Simulation summary

GGA-PBEsol gives TaIrO4 (C2/m, #12) (remark: without LO-TO splitting) a highest phonon wavenumber at q = 0 (without LO–TO splitting) of 952 cm⁻¹.
GGA-PBEsol gives the Co3Cu2(10-11) surface (R-3m, #166) (d_slab = 6.4 Å) a specific surface energy of 2.51 J m-2.
rMS-RPBEl gives VAu15Cu16 (I4/mmm, #139) a DOS near E_F (about ±0.4 eV) of 0.348 states/eV per atom, a spin polarization near the Fermi level of 12.36 % and a largest local magnetic moment (spin contribution) of 2.333 Bohr magnetons.
r2SCAN meta-GGA gives La2Sc2Sb2P (I4/mmm, #139) a lattice constant a of 4.846 Å, a c of 16.64 Å, a mass density of 5.458 g/cm^3, a nearest-neighbor distance averaged over all atoms of 2.773 Å and a minimum distance between any two atoms of 2.423 Å.
r²SCAN+rVV10 predicts that P replacing S (PS) (site 1 of 3) in a sheet of FeNb2S6 (1/18 substitution) (remark: doubtful: the cell's symmetry or starting geometry may have kept it from a lower structure) has a vacuum work function of 5.78 eV.
HSE06 hybrid DFT predicts that VCo2Ge (I4/mmm, #139) (remark: doubtful: this method may have relaxed the cell to another structure than the given one) has a DOS near E_F (about ±0.4 eV) of 0.180 states/eV per atom, a spin polarization near the Fermi level of 98.50 % and a largest local magnetic moment (spin contribution) of 1.409 Bohr magnetons.
r2SCAN meta-GGA gives Au replacing Zn (AuZn) in HfTiZn2 (Fm-3m, #225) (1/16 substitution) a DOS near E_F (about ±0.4 eV) of 0.618 states/eV per atom.
SevenNet-0 (machine-learned potential) predicts that LuScTaNbO8 (P2, #3) has a ΔH_f of -3.19 eV/atom.